Formula & Method & Remark & Result \\
\hline
O vacancy in amorphous In–Ga–Zn–O with a cation ratio In:Ga:Zn of 2:1:2 & HSE06 (relaxed in HSE06) & a learned potential made the glass; not checked against measurements & standard deviation over sites of the lowest single-hop barrier (charge +2, the vacancy moves) 0.29 eV \\
interstitial H in amorphous InGaZnO4 (cooled at 270 K/ps) & HISS & a learned potential made the glass; not checked against measurements; only 14 of 32 sites gave a value; in r2SCAN it would probably ionise first at some sites; a larger cell would probably lower r2SCAN's barrier at some sites & standard deviation over sites of the lowest single-hop barrier (charge -1, from H on metal to a hydroxyl) 0.51 eV \\
hydrogen-occupied oxygen vacancy (one H) in a-In-Ga-Zn-O, metal atomic ratio In:Ga:Zn = 4:2:3 & HISS & a learned potential made the glass; not checked against measurements; in r2SCAN it would probably ionise first at some sites & standard deviation over sites of the lowest single-hop barrier (charge +1, from H on metal to a hydroxyl) 0.23 eV; standard deviation over sites of the lowest single-hop barrier (charge +1, H moves among the metals) 0.62 eV \\
V_O filled by two H in amorphous In-Ga-Zn-O, In:Ga:Zn = 1:2:1 & hybrid DFT (HSE06) & a learned potential made the glass; not checked against measurements & standard deviation over sites of the lowest single-hop barrier (charge 0, from two H on metals to one H on metal and a hydroxyl) 0.25 eV; standard deviation over sites of the lowest single-hop barrier (charge 0, H moves among the metals) 0.43 eV \\